DFT results

formula & theory & remark & valence offset (film less substrate) [eV] & conduction offset (film less substrate) [eV] & lab value \\
\hline
cubic Ag₂MoO₄(110)/tetragonal InGaSb₂(100) [zincblende (110)] heterojunction & r2SCAN+rVV10 with HSE06 band edges & - & -2.15 & 1.23 & - \\
tetragonal AlGaAs₂(100) [zincblende (110)]/chalcopyrite AgAlTe₂(101) heterojunction & r2SCAN+rVV10 with HSE06 band edges & - & 0.272 & 0.0598 & - \\
monoclinic XeF₄(10-2)/cubic Li₂S(110) heterojunction & r2SCAN+rVV10 with HSE06 band edges & - & -1.76 & -1.44 & - \\
tetragonal WO₃(001)/anosovite-type Ta₃N₅(110) heterojunction & r2SCAN+rVV10 with HSE06 band edges & - & -1.90 & -2.47 & - \\
SiO₂(101) [I-42d]/α-SeO₂(100) heterojunction & r2SCAN+rVV10 with HSE06 band edges & - & -1.24 & 1.57 & - \\
PuBr3-type DyCl₃(001)/anosovite-type Ta₃N₅(023) heterojunction & r2SCAN+rVV10 with HSE06 band edges & 4f levels left out & -1.09 & 1.46 & - \\
loellingite FeAs₂(001)/tetragonal CsAgO(101) heterojunction, fit 2 & r2SCAN+rVV10 with HSE06 band edges & - & 1.08 & -0.328 & - \\
hexagonal MoTe₂(0001)/orthorhombic SrCO₃(001) heterojunction & r2SCAN+rVV10 with HSE06 band edges & - & 1.26 & -3.93 & - \\
C2/c Nb2O5(100) on Cmc21 Mg2PN3(100) & r2SCAN+rVV10 with HSE06 band edges & - & -1.84 & -2.88 & - \\
cubic RuSi(110)/rhombohedral AgInO₂(01-12) heterojunction, fit 2 & r2SCAN+rVV10 with HSE06 band edges & - & 1.45 & 0.531 & - \\
orthorhombic AlGaN₂(100) [wurtzite (11-20)]/SiO₂(101) [P4₁2₁2] heterojunction & r2SCAN+rVV10 with HSE06 band edges & - & 2.44 & -0.729 & - \\
cubic Na₂S(110)/tetragonal SnO₂(110) heterojunction, fit 3 & r2SCAN+rVV10 with HSE06 band edges & - & 1.63 & 2.36 & - \\
orthorhombic MgB₇(011)/tetragonal CuInSe₂(101) heterojunction & r2SCAN+rVV10 with HSE06 band edges & - & 0.251 & 1.66 & - \\
orthorhombic PtGeSe(010)/cubic PbS(100) heterojunction & r2SCAN+rVV10 with HSE06 band edges & - & -0.952 & -0.498 & - \\
orthorhombic Cs₂P₃(001)/cubic CsCl(110) heterojunction & r2SCAN+rVV10 with HSE06 band edges & - & 4.54 & -0.662 & - \\
cubic InSb(110)/cubic SiGe(110) heterojunction, fit 2 & r2SCAN+rVV10 with HSE06 band edges & - & -0.224 & -1.14 & - \\
ilmenite-type CaSnO₃(10-14)/tetragonal CaHI(001) heterojunction, fit 2 & r2SCAN+rVV10 with HSE06 band edges & - & -0.898 & -0.00875 & - \\
Fm-3m MgSe(100) on Cmc21 K2Se3(010) & r2SCAN+rVV10 with HSE06 band edges & - & 0.0693 & 1.12 & - \\
cubic BaO(100)/trigonal Si₃N₄(10-10) heterojunction & r2SCAN+rVV10 with HSE06 band edges & - & 1.46 & -1.45 & - \\
trigonal Nd₂O₂S(0001)/tetragonal CuGaSe₂(101) heterojunction & r2SCAN+rVV10 with HSE06 band edges & 4f levels left out & -1.18 & 1.35 & - \\
rosiaite-type PbSb₂O₆(11-20)/α-CaF₂(110) heterojunction & r2SCAN+rVV10 with HSE06 band edges & - & 2.96 & -3.31 & - \\
rhombohedral KTbS₂(10-14)/cubic SiGe(110) heterojunction & r2SCAN+rVV10 with HSE06 band edges & 4f levels left out & -1.83 & 0.303 & - \\
rhombohedral GeTe(11-20)/cubic BaZrO₃(110) heterojunction, fit 2 & r2SCAN+rVV10 with HSE06 band edges & - & 3.79 & -0.186 & - \\
R-3 MgPdF6(01-12) on Pnnm FeP2(010) & r2SCAN+rVV10 with HSE06 band edges & - & -2.34 & 0.282 & - \\
t-ZrO₂(100)/hexagonal GaN(11-20) heterojunction & r2SCAN+rVV10 with HSE06 band edges & - & -1.99 & 0.504 & the interface of GaN with ZrO2: valence band offset = 1 eV (GaN's edge is the higher, film, ZrO2 by atomic layer deposition, XPS), conduction band offset = 1.2 eV (ZrO2's edge is the higher, film, ZrO2 by atomic layer deposition, XPS) \\
orthorhombic LiC(011)/tetragonal CuInSe₂(101) heterojunction, fit 2 & r2SCAN+rVV10 with HSE06 band edges & - & -1.77 & 2.13 & - \\
monoclinic SrSiO₃(10-1)/rhombohedral SbI₃(0001) heterojunction & r2SCAN+rVV10 with HSE06 band edges & - & -2.39 & 1.88 & - \\
trigonal CaMg₂N₂(10-11)/tetragonal CuInSe₂(110) heterojunction & r2SCAN+rVV10 with HSE06 band edges & - & -0.529 & 2.04 & - \\
tetragonal BaCu₂O₂(112)/orthorhombic La₄O₄Se₃(100) heterojunction & r2SCAN+rVV10 with HSE06 band edges & - & 0.149 & 0.504 & - \\
Cmce FeSi2(110) on P-3m1 Mg3Nb6O11(10-10) & r2SCAN+rVV10 with HSE06 band edges & - & 0.444 & 0.885 & - \\
zinc-blende BN(110)/tetragonal AlInP₂(100) [zincblende (110)] heterojunction & r2SCAN+rVV10 with HSE06 band edges & - & -2.22 & 1.38 & - \\
Nowotny–Juza LiZnP(110)/cubic GaAs(110) heterojunction & r2SCAN+rVV10 with HSE06 band edges & - & -0.140 & 0.406 & - \\